Simulation summary

Q: What does r2SCAN meta-GGA give for niobium interstitial in hydrogenated SiCN glass, 39 at.% hydrogen (charge state q = 0, lowest-energy site per supercell, averaged over supercells) (remark: this method missed its lab check; the glass is a bond-switching model)?
A: The NN distance around Nb is 1.89 Å.